Relaxed structures from a DFT study of interstitial K in ScAl7N8 (Cm)

They can include metastable forms and reference structures, such as a clean host or a free molecule. Learned potentials proposed many of the starting structures, and made any amorphous part.

A periodic cell (Al56KN64Sc8, charge -2, atomic moments summing to 0.5 μB), relaxed in r2SCAN with forces of up to 0.13 eV/Å left:
129
Lattice="-10.0372 -6.3218 -0.0035 10.0372 -6.3218 0.0035 0.0141 -6.3218 10.9645" pbc="T T T"
N 1.958 -9.462 0.015
Sc 4.932 -9.516 0.013
Al -0.001 -9.439 0.026
N 1.964 -6.28 0.018
Al 5.029 -6.315 0.033
Sc -0.222 -6.162 0.009
Al 0.291 -3.065 0.093
N 2.183 -3.109 0.107
N -3.068 -3.151 0.341
Al -2.5 -11.055 0.943
Al -2.547 -7.957 0.87
Al 2.512 -7.838 0.933
Al 2.5 -11.066 0.957
N -0.602 -10.938 0.997
N -0.638 -7.94 0.966
Al 7.54 -7.864 0.999
Al -7.461 -7.84 1.003
N 4.393 -7.772 1.006
N -5.685 -4.876 1.028
Al 2.546 -4.756 0.987
N 4.444 -4.835 1.009
N -0.583 -1.637 1.005
N -5.63 -7.782 1.058
N -0.192 -4.45 1.179
Al -2.013 -4.361 1.282
N -3.065 -7.862 2.728
Al 0.027 -7.894 2.723
Al 5.054 -7.873 2.739
Al -4.949 -4.757 2.728
Al 0.035 -14.21 2.776
Al -4.995 -11.068 2.756
N -3.081 -11.059 2.765
Al 0.013 -11.018 2.755
N 1.912 -11.034 2.769
N -8.098 -7.891 2.799
N 1.935 -7.902 2.759
Al -4.97 -7.846 2.771
N 6.968 -7.84 2.81
N -3.021 -4.711 2.82
Al 0.219 -4.68 2.903
N 2.078 -4.714 2.857
N -0.637 -9.448 3.549
Al -2.523 -9.46 3.643
Al 2.587 -9.474 3.642
N 4.507 -9.479 3.64
N -5.62 -6.29 3.593
Al -2.383 -6.291 3.599
N 4.43 -6.323 3.58
N -0.618 -3.124 3.595
Al -2.44 -12.605 3.672
N -0.532 -12.608 3.674
Al 2.528 -12.612 3.664
N -5.496 -9.455 3.689
Al -7.398 -9.446 3.696
Al 7.53 -9.438 3.694
N -0.464 -6.298 3.665
Al 2.557 -6.334 3.676
N -2.879 -6.276 5.364
Sc -0.002 -15.807 5.516
Sc -4.99 -12.624 5.509
N -2.922 -12.64 5.48
Al 0.018 -12.623 5.522
N 1.951 -12.627 5.486
N -7.988 -9.486 5.487
Al -4.99 -9.473 5.546
N -3.026 -9.479 5.527
Sc -0.003 -9.484 5.488
N 2.077 -9.486 5.469
Al 5.063 -9.491 5.484
N 7.004 -9.495 5.477
Sc -4.938 -6.345 5.521
Al 0.036 -6.33 5.528
N 1.988 -6.317 5.504
Al -2.467 -14.253 6.355
Al 2.512 -14.219 6.413
Al 2.591 -11.065 6.405
Al 7.556 -11.079 6.417
Al -7.48 -11.043 6.438
N 4.466 -10.978 6.439
N -5.692 -7.993 6.417
N 4.456 -8.002 6.42
Al 2.593 -7.91 6.393
Al -2.476 -7.799 6.354
N -0.583 -14.13 6.462
Al -2.472 -11.104 6.48
N -0.588 -11.137 6.512
N -5.605 -10.96 6.494
N -0.583 -7.823 6.496
N -0.596 -4.845 6.48
N -3.334 -7.442 7.908
N -3.12 -14.419 8.079
Al 0.066 -14.251 8.222
N 1.939 -14.221 8.233
Al 4.962 -14.16 8.183
N -3.136 -11.348 8.248
N 2.025 -11.163 8.177
N -8.138 -11.051 8.236
Al 0.148 -11.125 8.237
Al 5.003 -11.034 8.236
N 6.928 -10.985 8.214
Al 0.176 -7.856 8.21
Al 4.994 -7.95 8.216
N 2.02 -7.812 8.16
Al 0.002 -4.768 8.237
Al -5.011 -11.069 8.298
Al -2.441 -12.962 8.894
N -0.587 -12.706 8.968
N 4.308 -9.486 9.002
N -5.66 -9.433 8.985
K -2.189 -9.151 8.996
N -0.656 -6.358 9.005
Al -2.48 -15.838 9.137
N -0.549 -15.818 9.146
Al 2.51 -15.792 9.116
N -5.663 -12.677 9.079
Al -7.498 -12.622 9.113
Al 7.46 -12.557 9.052
Al 2.331 -9.483 9.113
Al 2.552 -12.65 9.18
N 4.437 -12.609 9.19
N 0.178 -9.489 9.197
Al -3.091 -11.215 10.308
N -3.312 -13.099 10.601
Al -5.121 -12.682 10.918
Sc 4.917 -9.445 10.943
N -2.996 -15.883 10.951
N -8.007 -12.639 10.96
N 7.014 -12.647 10.959
Sc 9.993 -12.616 10.956

A periodic cell (Al28KN32Sc4, charge -2, atomic moments summing to 0.5 μB), relaxed in r2SCAN with forces of up to 0.13 eV/Å left:
65
Lattice="-5.0116 6.3218 5.4805 5.0116 6.3218 -5.4805 -5.0257 6.3218 -5.484" pbc="T T T"
Al 0.014 11.146 -8.201
N -0.712 12.726 -7.548
Al -2.509 9.508 -7.355
N -0.63 9.56 -7.4
Al -2.548 12.683 -7.446
N -3.171 9.416 -5.579
N -2.946 6.389 -5.533
Al 0.055 6.407 -5.489
N 2.007 6.355 -5.473
N 2.185 9.546 -5.512
Sc 0.085 9.757 -5.483
N -2.892 12.58 -5.527
Al -4.896 15.895 -5.486
N -2.973 15.884 -5.502
Al -0.883 12.326 -5.231
N -0.522 7.927 -4.598
N -5.634 8.022 -4.609
Al -2.403 7.968 -4.625
Al 2.547 7.967 -4.595
N -5.395 10.954 -4.466
Al -2.681 14.255 -4.503
N -5.531 17.346 -4.527
Al -2.907 10.919 -4.45
N -5.277 14.423 -4.443
N -1.112 10.808 -4.212
Al 0.124 4.709 -2.864
Al -5.048 7.975 -2.897
N 1.987 4.745 -2.8
N -3.019 7.944 -2.805
Al 0.08 7.976 -2.839
N 1.947 7.983 -2.797
Al 0.021 11.105 -2.779
N -3.049 4.805 -2.743
Al -5.032 11.06 -2.651
N -3.188 11.099 -2.575
Al -4.948 14.31 -2.637
N -3.091 14.284 -2.642
N -0.363 6.338 -2.115
Al -2.202 6.338 -1.987
N -0.578 12.696 -1.987
Al -2.414 3.219 -1.85
N -0.536 3.211 -1.889
Al -7.487 9.523 -1.892
N -5.623 9.461 -1.94
Al -7.452 12.68 -1.869
N -0.452 9.498 -1.804
Al -2.375 9.552 -1.846
N -5.56 12.696 -1.831
Al -2.475 12.682 -1.846
K -4.125 7.451 -0.588
Al -0.038 3.167 -0.068
Sc -0.062 6.346 -0.055
N -2.156 6.447 -0.076
N -2.817 9.51 -0.019
Sc -5.183 9.528 0.166
Al -2.467 4.863 0.848
Al -2.399 11.066 0.895
Al -7.5 11.174 0.907
N -5.65 11.294 0.936
N -5.881 7.722 1.032
Al -2.124 8.047 0.971
Al -4.94 7.964 2.61
N -3.039 4.792 2.71
N -2.984 7.903 2.671
Sc -4.987 6.371 5.424

A periodic cell (Al28KN32Sc4, atomic moments summing to 0.5 μB), relaxed in r2SCAN with forces of up to 0.20 eV/Å left:
65
Lattice="-5.0116 6.3218 5.4805 5.0116 6.3218 -5.4805 -5.0257 6.3218 -5.484" pbc="T T T"
Al 0.035 11.083 -8.215
Al -2.513 9.555 -7.419
N -0.682 9.582 -7.433
Al -2.45 12.646 -7.358
Al -2.481 15.75 -7.351
N -0.555 12.651 -7.323
N -3.097 9.447 -5.647
N -2.824 6.325 -5.475
Sc 0.028 9.371 -5.535
N 2.138 9.459 -5.532
Sc -4.972 12.636 -5.524
N -2.904 12.624 -5.505
Al -0.017 12.624 -5.468
N -3.066 15.795 -5.528
Al -0.884 6.387 -5.448
Al -2.497 10.933 -4.685
N -5.619 10.989 -4.605
N -5.622 14.328 -4.65
Al -2.528 14.253 -4.583
Al -2.662 7.996 -4.489
Al 2.685 7.955 -4.52
N -5.465 8.061 -4.47
N -0.579 11.103 -4.514
N -5.507 17.263 -4.505
N -0.8 7.901 -4.408
N -3.253 10.623 -3.031
Al -5.23 14.384 -2.875
Al 0.026 4.784 -2.8
N 1.925 4.797 -2.823
Al 0.004 7.882 -2.76
N 1.926 7.878 -2.771
Al -5.032 10.94 -2.835
Al 0.257 10.964 -2.835
N -3.297 14.405 -2.775
N -3.087 4.74 -2.72
N -3.101 7.831 -2.672
Al -4.959 7.918 -2.694
K -1.898 12.461 -2.627
N -0.614 6.311 -1.955
N -0.512 3.144 -1.908
Al -2.432 3.193 -1.879
N -5.657 9.438 -1.903
Al -2.458 9.44 -1.904
N -0.51 9.515 -1.873
Al -7.829 12.638 -1.946
N -5.464 12.637 -1.877
Al -2.498 6.295 -1.846
Al -3.746 13.349 -1.214
N -2.937 9.533 -0.073
Al 0.038 9.498 -0.055
N -2.506 12.692 -0.057
Al 0.029 3.187 -0.05
N -3.072 6.318 -0.015
Sc -5.011 9.513 -0.007
Sc -0.093 12.663 -0.031
Al -2.43 4.725 0.844
Al -2.448 7.936 0.789
Al -2.38 11.073 0.87
N -5.636 7.811 1.012
Al -7.589 11.006 0.959
N -5.697 11.145 0.971
N -2.897 4.626 2.641
N -2.885 7.999 2.597
Al -4.773 7.966 2.667
N -4.711 6.315 3.489

A periodic cell (Al28KN32Sc4, charge +1), relaxed in HSE06 with forces of up to 0.14 eV/Å left:
65
Lattice="-5.0116 6.3218 5.4805 5.0116 6.3218 -5.4805 -5.0257 6.3218 -5.484" pbc="T T T"
Al -0.091 11.116 -8.151
N -0.605 9.48 -7.399
Al -2.502 9.48 -7.265
N -0.54 12.683 -7.255
Al -2.451 12.696 -7.247
N 1.959 6.413 -5.479
Sc 0.009 9.481 -5.453
N 2.069 9.481 -5.471
Al 0.073 6.404 -5.439
Al -4.987 9.481 -5.43
N -3.035 9.48 -5.426
Sc -5.032 12.714 -5.429
N -2.922 12.71 -5.426
Sc -5.033 18.89 -5.43
N -0.59 7.841 -4.458
Al -2.465 7.868 -4.541
Al 2.568 7.941 -4.52
N -5.589 7.955 -4.526
N -5.589 11.006 -4.526
Al -2.466 11.092 -4.541
N -0.591 11.12 -4.459
Al -2.126 14.12 -4.499
N -5.892 14.254 -4.42
K -4.082 15.803 -4.419
N -5.891 17.351 -4.419
N -3.069 4.732 -2.77
Al -4.965 7.886 -2.776
N -3.085 7.851 -2.753
Al -4.966 11.075 -2.776
N -3.086 11.113 -2.754
N -3.07 14.228 -2.769
Al 0.014 7.91 -2.685
N 1.947 7.924 -2.69
Al 0.013 11.051 -2.685
Al -5.103 14.166 -2.671
Al 0.066 4.778 -2.598
N 1.936 4.779 -2.574
N -5.46 9.48 -2.047
Al -2.63 9.482 -1.98
N -0.621 6.348 -1.867
Al -7.344 9.48 -1.856
N -0.622 12.614 -1.867
Al -2.437 3.158 -1.807
N -0.53 3.158 -1.793
Al -2.501 6.298 -1.829
N -0.667 9.48 -1.787
Al -7.463 12.585 -1.767
N -5.552 12.599 -1.774
Al -2.502 12.663 -1.826
Al -4.938 6.235 0.042
N -3.052 6.226 -0.002
N -7.168 9.481 0.007
Sc -5.09 9.481 -0.029
N -2.954 9.479 -0.017
Al -1.128 9.481 0.024
N -7.934 12.573 0.053
Al -2.444 4.699 0.96
Al -2.753 7.77 1.05
Al -7.136 11.164 0.981
Al -2.752 11.189 1.048
N -5.281 7.732 1.066
N -5.279 11.229 1.068
N -3.065 4.713 2.79
Al -4.946 7.861 2.881
N -3.076 7.86 2.907

A periodic cell (Al28KN32Sc4, net moment 1 μB), relaxed in HSE06:
65
Lattice="-5.0116 6.3218 5.4805 5.0116 6.3218 -5.4805 -5.0257 6.3218 -5.484" pbc="T T T"
Al 0.007 11.13 -8.179
Al -2.639 12.691 -7.486
N -0.772 12.712 -7.458
Al -2.513 9.5 -7.356
N -0.639 9.54 -7.404
Al 0.038 6.407 -5.485
N 1.986 6.352 -5.475
N -3.111 9.434 -5.549
N 2.164 9.562 -5.513
Sc 0.068 9.725 -5.501
N -2.911 12.631 -5.52
Al -4.913 15.904 -5.475
N -2.998 15.899 -5.514
Al -1.003 12.464 -5.423
Al -2.416 7.937 -4.613
N -0.537 7.933 -4.592
N -5.627 8.013 -4.596
Al 2.543 7.969 -4.61
N -5.372 10.926 -4.467
Al -2.661 14.314 -4.498
N -5.562 17.351 -4.507
Al -2.799 10.939 -4.449
N -5.305 14.425 -4.45
N -0.951 11.011 -4.322
Al -5.08 7.966 -2.873
N 1.946 4.725 -2.809
Al 0.092 4.755 -2.826
N -3.031 7.92 -2.785
Al 0.068 7.998 -2.838
N 1.937 8.005 -2.815
Al 0.005 11.11 -2.755
N -3.039 4.806 -2.75
Al -4.996 11.068 -2.667
N -3.068 14.284 -2.651
N -3.139 11.069 -2.598
Al -4.937 14.308 -2.648
N -0.352 6.367 -2.081
Al -2.19 6.315 -1.971
N -0.503 3.196 -1.914
Al -7.522 9.538 -1.893
N -5.635 9.483 -1.914
Al -7.461 12.682 -1.882
N -0.599 12.675 -1.947
Al -2.406 3.225 -1.849
Al -2.398 9.516 -1.821
N -0.49 9.513 -1.805
N -5.556 12.69 -1.845
Al -2.487 12.674 -1.833
K -4.071 7.358 -0.604
Al 0.021 3.146 -0.065
N -7.951 12.694 -0.057
N -2.154 6.377 -0.028
Sc -0.059 6.351 -0.027
Sc -5.109 9.543 0.048
N -2.912 9.479 0.024
Sc -10.007 12.675 -0.034
Al -2.291 4.777 0.896
Al -2.417 11.076 0.901
Al -7.483 11.158 0.903
N -5.608 11.231 0.932
N -5.804 7.818 0.99
Al -2.134 8.007 0.999
N -3.06 4.798 2.672
Al -4.995 7.887 2.675
N -3.047 7.911 2.666

A periodic cell (Al28KN32Sc4, charge -1), relaxed in HSE06:
65
Lattice="-5.0116 6.3218 5.4805 5.0116 6.3218 -5.4805 -5.0257 6.3218 -5.484" pbc="T T T"
N -1.073 13.921 -9.513
Al 0.054 11.104 -8.314
N -0.416 9.486 -7.574
Al -2.239 9.459 -7.464
Al -2.406 12.648 -7.295
N -0.493 12.553 -7.198
K -4.263 10.415 -6.266
N -2.928 6.405 -5.502
Sc -5.015 6.591 -5.482
N 2.173 9.408 -5.473
N -2.246 9.512 -5.533
Sc -0.072 9.497 -5.533
N -2.982 12.572 -5.451
Al -4.971 15.849 -5.469
N -3.023 15.801 -5.434
Al -2.347 7.929 -4.576
Al -2.433 14.165 -4.561
N -5.609 14.339 -4.558
N -5.55 17.372 -4.597
N -0.361 7.782 -4.455
Al -2.224 11.099 -4.495
Al 2.145 7.716 -4.375
N -5.768 10.906 -4.394
N -0.345 11.162 -4.414
Al -0.028 4.896 -3.027
N -3.096 4.799 -2.783
N 1.997 4.782 -2.821
N -3.075 7.917 -2.764
N -3.062 11.037 -2.772
Al -4.92 14.224 -2.832
N -3.066 14.181 -2.78
Al -4.989 11.01 -2.717
Al -5.012 7.849 -2.594
Al -0.03 7.904 -2.627
Al 0.064 11.09 -2.629
N -0.706 3.272 -2.547
N 1.806 7.895 -2.516
Al -2.444 3.169 -2
Al -2.508 6.316 -1.868
N -0.633 6.292 -1.913
Al -2.488 12.638 -1.867
N -5.547 12.682 -1.931
N -0.623 12.652 -1.927
Al -7.503 9.473 -1.785
N -5.603 9.464 -1.845
Al -2.482 9.49 -1.825
N -0.58 9.504 -1.798
Al -7.455 12.683 -1.833
N -3.108 12.58 -0.074
Al -4.991 12.679 -0.129
Al -4.889 6.293 0.044
N -2.965 6.333 0.007
N -2.981 9.491 -0.007
Sc -0.101 6.299 0.072
Sc -5.06 9.48 0.131
Al -0.903 2.772 0.437
N -5.662 11.287 0.763
N -5.578 7.706 0.928
Al -2.466 7.947 0.919
Al -7.511 11.129 0.892
Al -2.395 11.08 0.861
Al -2.599 4.751 1.018
Al -5.014 7.919 2.735
N -3.047 7.926 2.733
N -3.067 4.752 2.856

A periodic cell (Al28KN32Sc4, charge -2, net moment 1 μB), relaxed in HSE06:
65
Lattice="-5.0116 6.3218 5.4805 5.0116 6.3218 -5.4805 -5.0257 6.3218 -5.484" pbc="T T T"
Al 0.038 11.056 -8.191
Al -2.515 9.555 -7.459
N -0.681 9.55 -7.424
Al -2.456 12.649 -7.365
N -0.561 12.647 -7.323
Al -2.493 15.754 -7.345
N -3.103 9.452 -5.702
N -2.836 6.346 -5.468
Al -0.822 6.433 -5.514
N 2.804 6.413 -5.502
Sc 0.05 9.27 -5.533
N 2.161 9.456 -5.516
Sc -4.975 12.647 -5.49
N -2.912 12.627 -5.512
Al -0.017 12.632 -5.464
Al -4.984 15.82 -5.524
N -3.071 15.8 -5.522
Al -2.478 10.906 -4.73
N -5.613 10.994 -4.612
N -0.572 11.085 -4.556
N -5.608 14.339 -4.631
Al -2.523 14.261 -4.575
Al -2.727 8.006 -4.47
Al 2.772 7.98 -4.505
N -5.442 17.267 -4.489
N -0.898 7.952 -4.353
N -5.365 8.092 -4.447
N -3.267 10.556 -3.106
Al 0.234 10.955 -2.86
Al 0.011 4.791 -2.797
N 1.927 4.817 -2.85
Al -0.014 7.886 -2.762
N 1.931 7.876 -2.779
Al -5.045 11.005 -2.798
Al -5.209 14.301 -2.819
N -3.289 14.344 -2.751
N -3.091 4.722 -2.682
Al -4.952 7.938 -2.66
N -3.111 7.807 -2.615
K -1.921 12.409 -2.631
N -5.863 12.642 -2.105
Al -7.796 12.647 -2.011
Al -2.449 3.144 -1.867
N -0.533 3.149 -1.906
N -0.598 6.315 -1.92
Al -2.459 9.435 -1.92
N -5.669 9.457 -1.886
N -0.516 9.517 -1.861
Al -2.489 6.277 -1.821
Al -3.692 13.164 -1.001
Al 0.043 3.21 -0.056
N -2.898 9.558 -0.083
N -3.069 6.321 0.004
Sc -4.978 9.621 -0.014
Sc -0.047 12.677 -0.043
Al -2.438 7.96 0.795
Al -2.425 4.717 0.856
Al -2.314 11.101 0.856
N -5.636 7.852 0.965
Al -7.615 11.042 0.97
N -5.757 11.167 1.008
N -2.979 8.067 2.546
N -2.96 4.569 2.614
Al -4.814 7.977 2.642
N -4.716 6.316 3.449

A periodic cell (Al28KN32Sc4, charge -3), relaxed in HSE06 with forces of up to 0.10 eV/Å left:
65
Lattice="-5.0116 6.3218 5.4805 5.0116 6.3218 -5.4805 -5.0257 6.3218 -5.484" pbc="T T T"
Al 0.035 11.06 -8.253
N -0.705 12.59 -7.464
Al -2.696 15.862 -7.472
N -0.636 9.54 -7.374
Al -2.525 12.676 -7.402
Al -2.52 9.563 -7.239
Al -0.174 12.664 -5.612
N -3.056 12.77 -5.63
Sc -4.994 6.365 -5.481
Al 0.057 6.37 -5.489
N 2.103 9.42 -5.515
Al -5.008 9.545 -5.472
Sc 0.046 9.626 -5.476
N -2.823 15.835 -5.532
Al -4.734 15.924 -5.472
N -3.072 9.536 -5.417
N -5.664 11.091 -4.665
Al -2.472 7.87 -4.568
N -0.581 7.896 -4.551
Al 2.626 7.907 -4.606
Al -2.601 11.248 -4.624
N -5.592 17.33 -4.556
N -5.549 8.037 -4.527
N -0.728 11.192 -4.468
Al -2.55 14.226 -4.523
N -5.249 14.543 -4.37
N -3.061 4.54 -2.966
N -3.35 11.57 -3.013
N 1.984 7.853 -2.88
Al -5.113 11.195 -2.852
Al 0.088 4.737 -2.82
N -3.13 7.57 -2.838
Al 0.121 7.887 -2.817
Al 0.144 11.194 -2.814
N 1.942 4.761 -2.723
N -3.003 14.327 -2.665
Al -5.016 7.937 -2.644
Al -4.85 14.319 -2.619
Al -2.43 6.021 -2.134
N -0.575 6.298 -2.052
N -5.764 9.619 -2.109
K -2.234 9.758 -2.067
N -0.485 3.191 -1.855
N 0.158 9.532 -1.861
Al -7.434 12.724 -1.879
Al -2.501 12.731 -1.902
N -0.595 12.656 -1.925
Al -2.384 3.179 -1.842
N -5.573 12.767 -1.817
Al -3.244 7.741 -0.709
N -3.411 5.755 -0.51
Sc -0.168 6.52 -0.056
Sc -5.178 9.369 -0.13
N -7.951 12.638 -0.083
N -2.999 12.657 -0.037
N -3.062 9.513 0.284
Al -2.489 4.779 0.761
Al -7.368 11.086 0.81
Al -2.478 11.091 0.949
N -5.525 11.202 0.917
N -5.716 7.756 1.045
Al -2.078 8.267 1.232
N -3.007 4.939 2.571
Al -4.961 7.911 2.705
N -3.04 7.987 2.851

A periodic cell (Al28KN32Sc4, net moment 1 μB), relaxed in HSE06:
65
Lattice="-5.0116 6.3218 5.4805 5.0116 6.3218 -5.4805 -5.0257 6.3218 -5.484" pbc="T T T"
Al -0.114 11.13 -8.114
N -0.605 9.479 -7.364
Al -2.502 9.482 -7.251
Al -2.462 12.693 -7.233
N -0.554 12.689 -7.215
Al 0.064 6.39 -5.459
N 1.944 6.401 -5.479
N 2.071 9.477 -5.463
Sc -4.996 18.781 -5.466
N -2.875 6.276 -5.433
Al -4.989 9.46 -5.425
N -3.034 9.483 -5.415
Sc 0.011 9.485 -5.419
Sc -5.031 12.729 -5.438
N -2.925 12.703 -5.413
N -0.589 7.817 -4.483
N -5.586 7.928 -4.54
Al -2.466 7.872 -4.534
Al 2.582 7.922 -4.527
N -5.585 11.006 -4.541
Al -2.452 11.092 -4.52
Al -2.144 14.125 -4.491
N -5.848 14.3 -4.452
N -0.575 11.132 -4.428
K -4.08 15.848 -4.322
N -5.945 17.379 -4.321
N -3.129 7.824 -2.764
Al -4.998 7.869 -2.789
Al -4.981 11.07 -2.787
N -3.11 11.109 -2.752
N -3.062 4.745 -2.74
Al -0.001 7.886 -2.715
N 1.941 7.917 -2.689
Al -5.101 14.178 -2.678
N -3.077 14.225 -2.749
Al 0.048 4.765 -2.596
Al 0.027 11.03 -2.6
N 1.908 4.775 -2.544
N -5.482 9.475 -2.055
Al -2.668 9.455 -1.998
N -0.629 6.335 -1.876
N -0.77 9.412 -1.928
N -0.649 12.643 -1.89
Al -2.436 3.154 -1.792
N -0.533 3.151 -1.789
Al -2.506 6.31 -1.822
Al -7.382 9.49 -1.831
Al -7.463 12.585 -1.777
N -5.555 12.602 -1.799
Al -2.51 12.657 -1.823
Al -1.039 9.59 -0.075
N -3.038 6.254 0.01
N -7.18 9.47 0.028
Sc -5.092 9.47 -0.036
N -2.928 9.5 -0.031
Al -4.928 6.247 0.076
Al -2.438 4.706 0.951
Al -2.684 7.821 1.026
Al -7.147 11.163 0.967
N -5.302 7.745 1.071
N -5.288 11.219 1.065
Al -2.766 11.182 1.071
N -3.038 4.719 2.764
Al -4.942 7.862 2.873
N -3.062 7.871 2.887

A periodic cell (Al28KN32Sc4, charge +1), relaxed in DD-RSH-CAM with forces of up to 0.17 eV/Å left:
65
Lattice="-5.0116 6.3218 5.4805 5.0116 6.3218 -5.4805 -5.0257 6.3218 -5.484" pbc="T T T"
Al -0.094 11.112 -8.152
N -0.611 9.48 -7.397
Al -2.507 9.48 -7.267
N -0.539 12.681 -7.256
Al -2.448 12.695 -7.247
N 1.958 6.414 -5.478
Sc 0.01 9.481 -5.453
N 2.07 9.481 -5.471
Al 0.074 6.403 -5.437
Al -4.988 9.481 -5.428
N -3.035 9.48 -5.426
Sc -5.032 12.71 -5.431
N -2.92 12.708 -5.427
Sc -5.034 18.894 -5.432
N -0.59 7.84 -4.459
Al -2.463 7.869 -4.538
Al 2.57 7.942 -4.52
N -5.589 7.956 -4.522
N -5.59 11.004 -4.522
Al -2.464 11.092 -4.539
N -0.591 11.121 -4.46
Al -2.128 14.12 -4.502
N -5.889 14.256 -4.423
K -4.081 15.803 -4.415
N -5.888 17.349 -4.422
N -3.069 4.732 -2.768
Al -4.966 7.89 -2.775
N -3.087 7.852 -2.753
Al -4.966 11.072 -2.775
N -3.088 11.111 -2.753
N -3.07 14.228 -2.767
Al 0.013 7.908 -2.687
N 1.947 7.924 -2.689
Al 0.012 11.054 -2.687
Al -5.106 14.17 -2.672
Al 0.065 4.779 -2.602
N 1.933 4.78 -2.576
N -5.46 9.481 -2.045
Al -2.627 9.482 -1.98
N -0.622 6.346 -1.869
Al -7.342 9.48 -1.854
N -0.624 12.616 -1.869
Al -2.432 3.158 -1.805
N -0.528 3.158 -1.794
Al -2.501 6.299 -1.829
N -0.67 9.48 -1.787
Al -7.461 12.587 -1.768
N -5.551 12.602 -1.775
Al -2.503 12.661 -1.826
Al -4.937 6.236 0.044
N -3.052 6.226 -0.001
N -7.167 9.481 0.008
Sc -5.091 9.481 -0.026
N -2.95 9.479 -0.015
Al -1.129 9.481 0.025
N -7.932 12.575 0.052
Al -2.442 4.698 0.96
Al -7.139 11.164 0.978
Al -2.745 11.192 1.049
N -5.286 7.731 1.065
Al -2.746 7.766 1.051
N -5.285 11.231 1.067
N -3.065 4.714 2.791
Al -4.947 7.86 2.877
N -3.079 7.858 2.905

A periodic cell (Al28KN32Sc4, net moment 1 μB), relaxed in DD-RSH-CAM with forces of up to 0.10 eV/Å left:
65
Lattice="-5.0116 6.3218 5.4805 5.0116 6.3218 -5.4805 -5.0257 6.3218 -5.484" pbc="T T T"
Al 0.005 11.127 -8.18
Al -2.632 12.691 -7.488
N -0.773 12.713 -7.46
Al -2.514 9.501 -7.355
N -0.64 9.538 -7.404
Al 0.037 6.406 -5.483
N 1.986 6.352 -5.474
N -3.109 9.435 -5.546
N 2.161 9.56 -5.512
Sc 0.065 9.721 -5.501
N -2.908 12.633 -5.519
Al -4.914 15.903 -5.472
N -3 15.899 -5.513
Al -1.006 12.469 -5.42
Al -2.415 7.934 -4.611
N -0.538 7.931 -4.589
N -5.626 8.015 -4.595
Al 2.546 7.97 -4.609
N -5.375 10.926 -4.468
Al -2.654 14.318 -4.496
N -5.311 14.427 -4.451
N -5.564 17.35 -4.507
Al -2.79 10.938 -4.447
N -0.948 11.016 -4.324
Al -5.083 7.969 -2.873
N 1.944 4.727 -2.808
N -3.037 4.804 -2.752
Al 0.092 4.758 -2.826
N -3.031 7.92 -2.784
Al 0.068 7.993 -2.837
N 1.934 8.004 -2.815
Al 0.001 11.112 -2.756
Al -4.994 11.067 -2.672
Al -4.937 14.31 -2.654
N -3.07 14.285 -2.653
N -3.14 11.067 -2.6
N -0.356 6.366 -2.081
Al -2.191 6.312 -1.97
N -0.503 3.197 -1.911
Al -7.525 9.538 -1.894
N -5.639 9.486 -1.918
Al -7.457 12.682 -1.881
N -0.603 12.676 -1.947
Al -2.404 3.225 -1.847
Al -2.396 9.517 -1.82
N -0.49 9.514 -1.805
N -5.553 12.689 -1.847
Al -2.491 12.674 -1.834
K -4.069 7.355 -0.608
Al 0.025 3.147 -0.06
N -7.95 12.693 -0.057
N -2.152 6.376 -0.027
Sc -0.06 6.352 -0.027
Sc -5.107 9.544 0.043
N -2.913 9.479 0.024
Sc -10.007 12.675 -0.034
Al -2.291 4.776 0.895
Al -2.417 11.074 0.902
Al -7.479 11.159 0.903
N -5.606 11.229 0.932
N -5.803 7.822 0.989
Al -2.138 8.005 0.998
N -3.061 4.799 2.673
Al -4.997 7.886 2.676
N -3.047 7.911 2.668

A periodic cell (Al28KN32Sc4, charge -1), relaxed in DD-RSH-CAM:
65
Lattice="-5.0116 6.3218 5.4805 5.0116 6.3218 -5.4805 -5.0257 6.3218 -5.484" pbc="T T T"
N -1.07 13.928 -9.515
Al 0.056 11.099 -8.312
N -0.417 9.485 -7.571
Al -2.237 9.456 -7.461
Al -2.406 12.646 -7.295
N -0.493 12.554 -7.199
K -4.261 10.413 -6.269
N -2.931 6.403 -5.502
Sc -5.02 6.589 -5.482
N 2.175 9.411 -5.467
N -2.243 9.511 -5.531
Sc -0.075 9.497 -5.529
N -2.982 12.572 -5.451
Al -4.973 15.85 -5.467
N -3.024 15.801 -5.435
Al -2.348 7.927 -4.577
Al -2.432 14.164 -4.561
N -5.607 14.339 -4.556
N -5.551 17.372 -4.594
N -0.363 7.781 -4.456
Al -2.226 11.097 -4.495
Al 2.154 7.713 -4.373
N -5.769 10.915 -4.392
N -0.35 11.166 -4.416
Al -0.033 4.892 -3.026
N -3.097 4.798 -2.785
N 1.997 4.78 -2.82
N -3.076 7.916 -2.761
N -3.062 11.036 -2.77
Al -4.92 14.226 -2.83
N -3.068 14.182 -2.781
Al -4.992 11.011 -2.716
N -0.706 3.27 -2.553
Al -5.017 7.85 -2.595
Al -0.027 7.901 -2.632
Al 0.062 11.093 -2.635
N 1.806 7.892 -2.519
Al -2.439 3.169 -2.005
Al -2.509 6.316 -1.87
N -0.635 6.291 -1.916
Al -2.489 12.639 -1.867
N -5.546 12.683 -1.924
N -0.625 12.652 -1.928
Al -7.509 9.473 -1.787
N -5.609 9.465 -1.848
Al -2.477 9.489 -1.826
N -0.576 9.502 -1.8
Al -7.453 12.683 -1.832
N -3.106 12.579 -0.071
Al -4.989 12.677 -0.122
Al -4.894 6.294 0.044
N -2.969 6.335 0.006
N -2.977 9.49 -0.008
Sc -0.099 6.302 0.067
Sc -5.059 9.481 0.125
Al -0.907 2.781 0.447
N -5.659 11.286 0.765
N -5.579 7.707 0.924
Al -2.462 7.948 0.919
Al -7.506 11.13 0.891
Al -2.395 11.076 0.864
Al -2.595 4.757 1.019
Al -5.015 7.918 2.729
N -3.044 7.925 2.731
N -3.07 4.753 2.854
